Computed values

DD-r²SCAN predicts that the (V_Ge–Fᵢ) defect complex in alpha-Ge (net spin 0 μB at charge +1 and 1 μB at charge 0) has a (+1/0) donor level above the valence band of 0.00 eV and a (+1/0) donor level below the conduction band of 0.70 eV.

DFT-r2SCAN gives the (Li_Ga–Hᵢ) defect complex in alpha-GaN (charge -1, C3v symmetry, local vibrational mode: the highest of 6, mainly a stretch of N-H) (remark: the neighbours' giving way would lower it by roughly 1%) an anharmonic fundamental wavenumber without mode coupling of 3451 1/cm, an anharmonic first-overtone frequency of 6796 1/cm, an anharmonically corrected fundamental band position after H-to-D exchange of 2535 1/cm, an anharmonic H/D frequency ratio of 1.361 and a (ν_anh − ν_harm)/ν_harm of -3.1 %.

DFT-r2SCAN predicts that titanium at the coincidence-lattice interface of molybdenum (110) with the oxygen-terminated (0001) face of α-quartz SiO₂ (one solute atom per 1.19 nm², matched at 17:6 surface cells, rotated by 4.7°, SiO2 strained by -0.9% and -4.3%) (remark: not checked against measurements; an idealized interface, with no sites tried inside the SiO2; the partner has distorted; the conductor would break within itself first; the fracture surfaces are metastable; the bare oxygen-rich face may have a lower form) has an E_seg^FS, solute from a bulk substitutional site in Mo to the Mo fracture surface (negative = binding) of -0.11 eV.

ωB97M-V//ωB97X-D3(BJ) predicts that the gas-phase ligand exchange AlF3 + Al(CH3)3 → Al(CH3)F2 + Al(CH3)2F (remark: not checked against measurements) has an enthalpy of reaction at 298 K of -40.4 kJ mol⁻¹, a free enthalpy of reaction Δ_rG at 100 °C and 1 bar of -47.7 kJ mol⁻¹, a free enthalpy of reaction Δ_rG at 200 °C and 1 bar of -49.7 kJ mol⁻¹, a free enthalpy of reaction Δ_rG at 300 °C and 1 bar of -51.6 kJ mol⁻¹ and a free enthalpy of reaction Δ_rG at 400 °C and 1 bar of -53.6 kJ mol⁻¹.

PBEsol ΔSCF on r²SCAN+rVV10 geometries gives a C atom (in C6H18N3Si; bonded to 3 H and N; one of 6 alike) of reacted SiH(NMe2)3 (split into C6H18N3Si (on O) and H (on Ga)) on amorphous InGaZnO4 with 6.9 OH per nm² (coverage 0.86 per nm²) (remark: not checked against measurements; one small patch, and a learned potential made the glass; the surface is metastable, as it has a lower form; other products may be lower) a C 1s binding energy shift with respect to C bound to 3 H and one N in gaseous tris(dimethylamino)silane of -0.41 eV.

a collision-limit estimate on PBE0-D3(BJ) predicts that the gas-phase reaction Mg(NiPr2)2 → Mg(NiPr2) + NiPr2 (remark: not checked against measurements) has a maximum possible log10 k∞ at 200 °C, k∞ in s⁻¹ of -11.7, a maximum possible log10 k∞ at 300 °C, k∞ in s⁻¹ of -6.0 and a maximum possible log10 k∞ at 400 °C, k∞ in s⁻¹ of -2.1.

HSE06+rVV10 on r²SCAN+rVV10 geometries gives one iron atom on an unsupported 1H-phase MoS₂ monolayer with one sulfur vacancy on the upper side (remark: the same calculation in r2SCAN+rVV10 missed its lab check) an adsorption energy at the most stable site, relative to the isolated atom (positive = bound) of 3.41 eV, an energy at the top of the pass-through barrier, relative to the atom far from the sheet of 0.73 eV, an energy at the most stable site relative to an adatom on the pristine sheet of -2.37 eV and a relative energy of the pass-through transition state (zero: adatom on pristine sheet) of 1.77 eV.

ωB97M-V/SMD//B3LYP-D4 predicts that the second transition state in the aqueous oxidation of the Si-Si bond of SiH2(SiH3)-SiH3 (a cluster model of silicon) by H2O2 (3 further explicit waters, etchant at 1 mol/L, multistep oxidation; at this point: Si-O forms, Si-Si breaks, O-O breaks and H transfer) has a bond order (Wiberg) of the Si–Si linkage to the departing fragment of 0.74, an IAO charge on the central Si atom of 0.16 e, a partial charge on the leaving silicon from intrinsic atomic orbital analysis of 0.65 e and a Wiberg bond order of the Si–O bond being formed of 0.16.

rev-vdW-DF2 gives CH2CCC adsorbed on Ni/Si-terminated NiSi(111) precovered with 13.0 Si per nm² (1.16 nm² cell) (remark: this method missed its lab check on clean surfaces; the surface itself rearranges) a ΔE_form (ref. CH₄(g) and H₂(g)) of 6.08 eV and a change in E_ads with respect to the pristine surface (positive = less strongly bound) of 1.13 eV.

r²SCAN+rVV10 predicts that a surface Ru atom (bonded to H and 9 Ru, and to Si of the adsorbate; 0.1 Å above the adsorbate-free surface's top heavy atom; one of 2 alike) beside reacted SiH2(NHtBu)2 (split into C8H21N2Si (on Ru) and H (on Ru)) on clean Ru(0001) (coverage 0.63 per nm²) (remark: other products may be lower) has a bond length d(Ru-H) of 1.81 angstrom, a smallest bond length d(Ru–Ru) of 2.64 angstrom, a longest Ru–Ru bond length of 2.79 angstrom and a substrate–adsorbate bond distance d(Ru–Si) of 2.35 angstrom.

one-shot HSE06 on r²SCAN+rVV10 orbitals and geometries predicts that a slab model of the monoclinic Hf₀.₅Zr₀.₅O₂ (001) surface (P21/c, free-standing, 6 cation layers) (Hf and Zr in alternate planes, with 3 H2O taken up on each face per 27 Å² cell) (remark: not checked against measurements; some molecules are loosely bound and turn easily; sensitive to the arrangement of H) has an ionisation energy change ΔIE from the bare film (bulk band-edge reference, two-face average) of -1.83 eV.

transition-state theory with Eckart tunneling on ωB97M-V//ωB97X-D3(BJ) predicts that the gas-phase ligand exchange MoCl5 + SiH3N(CH3)2 → Mo(N(CH3)2)Cl4 + SiH3Cl (remark: not checked against measurements; overstated, as the saddle lies below the reactants) has a log10(k_∞/cm³ molecule⁻¹ s⁻¹) at 100 °C of -17.9, a log10(k_∞/cm³ molecule⁻¹ s⁻¹) at 200 °C of -17.7, a log10(k_∞/cm³ molecule⁻¹ s⁻¹) at 300 °C of -17.5 and a log10(k_∞/cm³ molecule⁻¹ s⁻¹) at 400 °C of -17.3.